At the the study of adsorption in HSE06 (starting from r²SCAN's structures) level, the (001) surface of W5ReSi12 (Cmme) shows an adsorption energy E_ads of H at the HSE06 level of -0.77 eV, an adsorption energy E_ads of Cl at the HSE06 level of -0.75 eV and a HSE06 adsorption energy of H relative to that of Cl of -0.01 eV.

At the r²SCAN+rVV10 level, the (10-2) surface of RbSiF5 (P21/c) shows a γ_surf of 0.29 J m-2.

According to DFT (r2SCAN), Ag5PbF8 (I-4) has a formation energy per atom of -1.49 eV/atom.

According to DFT (r2SCAN), the (110) surface of Li3AlO3 (C2221) has a γ_surf of 0.82 J m-2.

At the DFT (r2SCAN) level, the (101) face of LiNiSn (No. 62) (nonmagnetic calculation) shows a γ_surf of 0.76 J m-2.

According to DFT (r2SCAN), the (110) face of B2 iron rhodium (No. 221) has a WF of 4.78 eV.

At the DFT (r2SCAN) level, the (011̄8) face of Mo₂Ru₂Ti₃ (No. 166) shows a γ_surf of 3.08 J m-2.

According to hybrid DFT (HSE06), SnV2I6 (P-31m) has a calculated band-gap energy of 2.59 eV.